First-principles data

When Al2CuCoAg2Ti2 in P-4m2 (at the lattice parameters of Ti2Rh2CoCuAl2) is calculated with DFT-LDA, the electronic density of states near the Fermi level (within about 0.2 eV) is 0.553 states/eV per atom.

We ran r2SCAN meta-GGA on Ni5GeSi in P4/mmm (+1% biaxial strain parallel to (110)) and found that its electronic density of states near the Fermi level (within about 0.2 eV) is 0.259 states/eV per atom, its elastic strain energy is 2.358 meV per atom and its average in-plane normal stress (+ tensile, − compressive) is 3.297 GPa.

We ran rMS-RPBEl on intermetallic FeCoPtPd in Pmmm and found that its electronic density of states near the Fermi level (within about 0.2 eV) is 0.428 states/eV per atom, its mean magnitude of the group velocity on the Fermi surface is 5.219 10⁵ m/s, its spin polarisation in the vicinity of the Fermi level is -15.76 % and its maximum site-projected spin moment is 3.192 Bohr magnetons.

We ran GGA-PBEsol on intermetallic TiAu4 in I4/m (+3% uniaxial strain parallel to [110]) and found that its electronic density of states near the Fermi level (within about 0.2 eV) is 0.580 states/eV per atom, its elastic strain energy is 4.336 meV per atom and its σ_uniaxial (tensile > 0) is 2.700 GPa.

When the calcium magnesium gold silicide CaMgAu2Si2 in P-3m1 (at the lattice parameters of CaMgPd2Si2) is calculated with r2SCAN meta-GGA, the electronic density of states near the Fermi level (within about 0.2 eV) is 0.304 states/eV per atom.

When Ta7Mo in Pmmm is calculated with MS-B86bl, the electronic density of states near the Fermi level (within about 0.2 eV) is 1.088 states/eV per atom.

When the barium palladium antimonide BaPd2Sb2 in I4/mmm is calculated with r2SCAN meta-GGA, the electronic density of states near the Fermi level (within about 0.2 eV) is 0.403 states/eV per atom.

We ran TM on the strontium bismuth iodide Sr2BiI in P4/mmm (at the lattice parameters of Ca2BiI) and found that its electronic density of states near the Fermi level (within about 0.2 eV) is 0.159 states/eV per atom and its mean magnitude of the group velocity on the Fermi surface is 3.858 10⁵ m/s.

We ran r²SCAN+D3(BJ) on TaPtSe3Te in Cm and found that its electronic density of states near the Fermi level (within about 0.2 eV) is 0.553 states/eV per atom.

When Ga4InP2N2Sb in Cm (under an applied pressure of 2.5 GPa) is calculated with BLYP, the electronic density of states near the Fermi level (within about 0.2 eV) is 0.112 states/eV per atom.

When intermetallic LaIrGa2 in Cmcm is calculated with DFT-LDA, the electronic density of states near the Fermi level (within about 0.2 eV) is 0.656 states/eV per atom.

We ran OFR2 on MoMnIrGe in F-43m (remark: doubtful) and found that its electronic density of states near the Fermi level (within about 0.2 eV) is 0.312 states/eV per atom, its mean magnitude of the group velocity on the Fermi surface is 3.487 10⁵ m/s, its spin polarisation in the vicinity of the Fermi level is 56.43 % and its maximum site-projected spin moment is 2.743 Bohr magnetons.

We ran GGA-PBEsol on intermetallic TiNb4 in C2/m (-0.8% uniaxial strain parallel to [100]) and found that its electronic density of states near the Fermi level (within about 0.2 eV) is 1.489 states/eV per atom, its elastic strain energy is 0.512 meV per atom and its σ_uniaxial (tensile > 0) is -0.945 GPa.

We ran GGA-PBEsol on the strontium zinc antimonide SrZn2Sb2 in P-3m1 (-1.2% uniaxial strain parallel to [1-100]) and found that its electronic density of states near the Fermi level (within about 0.2 eV) is 0.042 states/eV per atom, its elastic strain energy is 0.946 meV per atom and its σ_uniaxial (tensile > 0) is -0.898 GPa.

When HfZrSi2As2 in P4mm is calculated with HSE06 hybrid DFT, the electronic density of states near the Fermi level (within about 0.2 eV) is 0.256 states/eV per atom.

We ran DFT-LDA on intermetallic FeGaZn in Pmmm and found that its electronic density of states near the Fermi level (within about 0.2 eV) is 0.585 states/eV per atom, its mean magnitude of the group velocity on the Fermi surface is 3.807 10⁵ m/s, its spin polarisation in the vicinity of the Fermi level is -37.05 % and its maximum site-projected spin moment is 1.119 Bohr magnetons.

When intermetallic ScZrNi4Al2 in P-6m2 is calculated with HSE06 hybrid DFT, the electronic density of states near the Fermi level (within about 0.2 eV) is 0.591 states/eV per atom, the GH is 46.23 GPa, the Young's modulus (Voigt–Reuss–Hill average) is 125.0 GPa, the C11 is 216.1 GPa, the C12 is 116.1 GPa and the C13 is 102.4 GPa.

We ran PBEsol+D3 on the copper lead telluride Cu2PbTe3 in Imm2 and found that its electronic density of states near the Fermi level (within about 0.2 eV) is 0.561 states/eV per atom.

When intermetallic CoPtNi6 in P-6m2 is calculated with PBEsol+SOC, the electronic density of states near the Fermi level (within about 0.2 eV) is 1.662 states/eV per atom, the maximum site-projected spin moment is 1.861 Bohr magnetons and the highest atom-resolved orbital moment mL in absolute value is 0.091 Bohr magnetons.

We ran HSE06 hybrid DFT on IrGe in Pnma and found that its electronic density of states near the Fermi level (within about 0.2 eV) is 0.405 states/eV per atom, its GH is 59.13 GPa, its Young's modulus (Voigt–Reuss–Hill average) is 160.1 GPa, its polycrystalline Poisson's ratio ν (Hill average) is 0.354, its speed of sound (longitudinal, polycrystalline) is 4.282 km/s and its S-wave velocity of the polycrystalline material is 2.035 km/s.

When BiNiRhSrSb in P4/nmm (shear strain of +6.75% between the [100] and [001] directions) is calculated with vdW-DF-C09, the electronic density of states near the Fermi level (within about 0.2 eV) is 0.681 states/eV per atom.

We ran r²SCAN+rVV10 on the iridium phosphide Ir3P2 in P-4m2 and found that its electronic density of states near the Fermi level (within about 0.2 eV) is 0.591 states/eV per atom.

We ran DFT-LDA on Zr3PbC in Cmcm (on the lattice of Zr3GaC) and found that its electronic density of states near the Fermi level (within about 0.2 eV) is 0.523 states/eV per atom.

When the cadmium platinum gallium germanide Cd3PtGa3Ge2 in P-62m (under an applied pressure of 3 GPa) is calculated with r2SCAN meta-GGA (remark: doubtful), the electronic density of states near the Fermi level (within about 0.2 eV) is 0.357 states/eV per atom.